L11 PtCu (R-3m) by DFT (PBEsol) -> lattice parameter a 2.704 angstrom, c 12.71 angstrom [experimental value: a = 2.7, c = 12.9 Å (L1_1 (rhombohedral, ordered))]
HfTiO4 (Cm), Nb substituting for Ti (6-fold site), 25% Nb by DFT (PBEsol) -> lattice parameter a 12.74 angstrom, cell length b 3.902 angstrom, c 6.751 angstrom, doped-site bond distance d_avg, averaged over the 6 nearest neighbours 2.020 angstrom, relative change in volume per atom 1.779 %